Task: estimate the r2SCAN result for CsRu₂As₂ [I4/mmm].
Answer: Re(ε) at 633 nm 11 and imaginary part of the dielectric constant at a wavelength of 633 nm 9.9

Q: What does r2SCAN give for Mg5Pt4Ga [P4/mmm]?
A: The Re(ε) at 633 nm is -20 and the imaginary part of the dielectric constant at a wavelength of 633 nm is 16.